First-principles data

Calculations on Si substituting for Hf at the 180° domain wall on (100) in ferroelectric orthorhombic (Pca2_1) Hf$_{0.5}$Zr$_{0.5}$O$_{2}$ (tetragonal displacement pattern kept, in-register polar layers, alternating cation planes normal to c, defect charge state 0, fractional position (0, 0, 0) in the nonpolar parent structure, one defect for every 51 Å² of wall) with r2SCAN+rVV10 (remark: not checked against measurements; the defect partly reverses its neighbours; the wall slides freely from some places; the fixed cell favours places midway through a step; the wall is held partway through a step, so it depends on the defects' spacing) yield a defect–domain-wall binding energy (positive = attractive) of 0.369 eV.